DFT results

We ran DFT (PBEsol) on Pt₄Bi₅P₃ (R3) and found that its calculated band gap is 0.0 eV.